Computed values

| Formula | Symmetry | System | Method | Remark | Result |
|---|---|---|---|---|---|
| SiH2(SiH3)-SiH3 + HO2⁻ (aqueous Si–Si cleavage, O–O bond retained, Si cluster model) | - | 3 further explicit waters, etchant at 1 mol/L, associative path | ωB97M-V/SMD//B3LYP-D4 | this method missed its lab check; rough, as its top isn't a saddle | ΔG‡(25 °C, largest rise from reactants or any earlier minimum) 62.2 kJ mol⁻¹; decadic logarithm of the Eyring–Polanyi rate per bond in s⁻¹ at 25 °C with etchant at 1 mol dm⁻³ 1.9; log10 of the dilute-limit bimolecular TST rate constant per bond in M⁻¹ s⁻¹ at 25 °C 1.9 |
| rock salt AlN with Yb on 16.7% of the cation sites | - | stress-free, one quasi-random Al40Yb8N48 cell | r²SCAN+rVV10 | - | CN_eff(Al) 5.7; mean bond length of aluminum atoms 2.055 Å; CN_eff(Yb) 5.9; mean bond length of ytterbium atoms 2.225 Å; CN_eff(N) 5.6; mean bond length of nitrogen atoms 2.075 Å |
| dissociation of CHCHCC* into CHCHC* and C* on Mo/N-terminated β-Mo2N(001) | - | - | rev-vdW-DF2 | not checked against measurements | energy change of the surface reaction, each species adsorbed on its own -0.28 eV |
| indium gallium oxide (amorphous, 2 In per 1 Ga) | - | interstitial H (charge 0; as H on metal; nearest metals In at 2.1 Å, Ga at 2.7 Å, In at 2.8 Å, In at 3.2 Å and Ga at 3.2 Å) | LAK on r²SCAN geometries | not checked against measurements; a learned potential made the glass; the structure isn't a minimum in HSE06; this form is never the stable one in HSE06 | standard deviation of the full EPR spectrum due to In, Ga and H hyperfine splittings 26.6 mT; square root of the second central moment of the full EPR spectrum due to In, Ga and H hyperfine interactions without the nucleus contributing most 19.5 mT; effective fraction of the ~180-atom cell over which the spin is delocalised (participation ratio) 0.019 |
| diamond cubic Si | - | Nb interstitial, net spin 3 μB at charge +2 and 2 μB at charge +1 | DFT-r2SCAN | such values missed their lab check | E_rel (q = +2, from the q = +1 geometry) 0.06 eV; HR factor, q = +2, starting at the q = +1 geometry 2.3; effective phonon energy ħΩ in charge state +2, along the +2/+1 configuration coordinate 28 meV; E_rel (q = +1, from the q = +2 geometry) 0.06 eV; HR factor, q = +1, starting at the q = +2 geometry 2.3; effective phonon energy ħΩ in charge state +1, along the +2/+1 configuration coordinate 29 meV |
| zincite (ZnO) | - | Pd incorporated on the Zn sublattice, net spin 2 μB at charge 0 and 1 μB at charge -1 | DFT-r2SCAN | one charge would lose its carrier to a band; such energies were too low in their lab check | E_opt (vertical), electron photoionization to the conduction band from charge -1 0.62 eV; vertical transition energy for radiative hole capture, initial charge state -1 0.64 eV |
| Ga-P bond breaking by acid hydrolysis (H3O⁺, aqueous) in the Ga(OH)2(H2O)-PH2 cluster model of GaP | - | 3 further explicit waters, etchant at 1 mol/L, hydrolysis | DLPNO-CCSD(T)/CBS//B3LYP-D4 plus ωB97M-V/SMD solvation | this method missed its lab check; includes the metal's uptake of water; the metal may hold too few waters | G_rel of the reactant complex (RC) at 25 °C, with the infinitely separated reactants set to zero -9.6 kJ mol⁻¹; relative Gibbs free energy of transition state 1 (H transfer, 25 °C, separated reactants = 0) 57.5 kJ mol⁻¹; Gibbs free energy of the intermediate (bond intact, no new ligand other than water on the metal) relative to the separated reactants at 25 °C 8.6 kJ mol⁻¹; free energy of the product complex with respect to the isolated reactants at 25 °C -6.6 kJ mol⁻¹ |
| amorphous HfO2 with 6.7 OH per nm² | - | reaction O-H* + HfCp(NMe2)3 → O-Hf(NMe2)3* + CpH (HfCp(NMe2)3 = (cyclopentadienyl)tris(dimethylamido)hafnium), 1.19 nm² cell, gas at 10 Pa | transition-state theory on HSE06-D3(BJ)//r²SCAN+rVV10 | r2SCAN+rVV10 missed its lab check on sticking probabilities; a higher saddle may lie on the way; crowded by its periodic images; includes a rearrangement of the surface; one patch of a glass that a learned potential made; other bonds change too; with estimated vibrations | log10 of the site-normalized net reaction rate in s⁻¹ at 150 °C, with competing channels neglected -0.9; log10 of the site-normalized net reaction rate in s⁻¹ at 250 °C, with competing channels neglected -1.5; log10 of the site-normalized net reaction rate in s⁻¹ at 350 °C, with competing channels neglected -2.4; log10 of the site-normalized net reaction rate in s⁻¹ at 450 °C, with competing channels neglected -3.0 |
| low-density a-InGaZnO4 (ρ = 5.53 g/cm³) | - | O atom (bonded to 1 In, 1 Ga and 2 Zn; 3.86 Å from the defect) at interstitial H (charge +1; as a hydroxyl; nearest metals Ga at 2.4 Å, In at 2.7 Å, Ga at 2.8 Å, Zn at 2.9 Å and In at 3.5 Å) | HSE06 on r²SCAN geometries | such values missed their lab check; a learned potential made the glass | nuclear quadrupole coupling constant C_Q of ¹⁷O -1.78 MHz |
| amorphous Ga-Zn oxide (Ga:Zn = 1:5) | - | O atom (bonded to 1 Ga and 2 Zn; 3.11 Å from the defect) at interstitial H (charge -1; as a hydroxyl; nearest metals Zn at 2.5 Å, Zn at 2.6 Å, Zn at 2.7 Å, Zn at 3.0 Å and Zn at 3.0 Å) | HSE06 on r²SCAN geometries | such values missed their lab check; a learned potential made the glass; it may ionize in a larger cell; metals trap two of the electrons, and in HSE06 such forms are almost never as stable as charge +1 | nuclear quadrupole coupling constant C_Q of ¹⁷O 5.03 MHz |
| reactant complex of the gas-phase oxidative addition Ir(C2H4)(acac) + NH3 → IrH(C2H4)(acac)(NH2) | - | singlet; acac: acetylacetonate | PW6B95-D3(BJ)//ωB97X-D3(BJ) | not checked against measurements | enthalpy change from the free reactants at 298 K -173.8 kJ mol⁻¹ |
| HfO2:Sn (Pca2₁, Sn on 6.25% of cation sites) | - | stress-free, one quasi-random Hf30Sn2O64 cell | r²SCAN+rVV10 | not checked against measurements | ⟨ε∞⟩ 4.73 |
| SiCl2SiCl3 on the Co/Si-terminated (110) surface of CoSi2 | - | - | rev-vdW-DF2 | - | net atoms-in-molecules (AIM) charge of the adsorbate -0.20 e; ΔΦ (after minus before adsorption) at one adsorbate per 1.21 nm² 0.34 eV; highest adsorbate normal-mode frequency (harmonic approximation) 568 1/cm |
| AlNi | No. 221 | Si incorporated on the Al sublattice | LAK + defect scattering theory | not checked against measurements | residual resistivity per atomic percent in the dilute limit 0.800 μΩ cm per at.% |
| indium zinc oxide (amorphous, 1 In per 2 Zn) | - | Zn atom (bonded to 4 O; 3.43 Å from the defect) at an O vacancy holding one H (charge +1; as H on metal; the missing O was bonded to 2 In and 2 Zn; nearest metals Zn at 2.0 Å, Zn at 2.1 Å, In at 2.1 Å, In at 2.4 Å and Zn at 3.4 Å) | DFT-r2SCAN | such values missed their lab check; a learned potential made the glass; the sign means little, as η is near 1 | nuclear quadrupole coupling constant C_Q of ⁶⁷Zn -16.5 MHz; EFG tensor asymmetry 0.92 |
| Ga dangling bond backed by two As atoms and one O atom near the Al2O3 interface with the cation-terminated (001) face of In0.5Ga0.5As | - | 0.3 Å into the In0.5Ga0.5As from interface 2, the lower cation-terminated (001) face of In0.5Ga0.5As against Al2O3 | HISS | one site in one model; its depth differs with its charge; the same calculation in HSE06 failed its lab check on Si and SiC | Hubbard U of the defect level, U_eff, with q = 0 as the middle charge state -0.21 eV |